We ran r2SCAN+rVV10 on orthorhombic CsPtUSe3 [#63] and found that its Pt 5d partial density of states at the Fermi level per eV per Pt atom is 0.52, its U 6d partial density of states at the Fermi level per eV per U atom is 0.13, its U 5f partial density of states at the Fermi level per eV per U atom is 1.22 and its Se 4p partial density of states at the Fermi level per eV per Se atom is 0.18.
We ran DFT-r2SCAN on trigonal NbFe8Al3 [#156] and found that its shortest Fe–Fe distance is 2.37 Å, its Fe–Al nearest-neighbor distance is 2.75 Å and its Nb–Fe nearest-neighbor distance is 2.80 Å.
We ran DFT-r2SCAN on orthorhombic Ca5Zn6 [#65] and found that its unscreened plasma frequency is 4.39 eV, its rms electron group velocity at EF is 4.81 ×10⁵ m/s, its product of resistivity and mean free path is 13.7 ×10⁻¹⁶ Ω m², its smallest intraband plasma frequency is 3.12 eV, its Drude plasma energy (maximum over directions) is 5.29 eV and its ρλ along the most favorable axis is 9.37 ×10⁻¹⁶ Ω m².
We ran DFT-r2SCAN on CsIF8 [P4/nmm] and found that its DOS effective mass md* of the conduction band is 1.3 m0, its electron effective density of states (Nc) at 300 K is 3.7e+19 per cm³, its spacing of the two lowest CBs is 0.41 eV, its valence-band density-of-states effective mass is 40 m0, its 300 K effective density of valence-band states NV is 6.4e+21 per cm³ and its energy separation ΔE to the next valence band is 0.00 eV.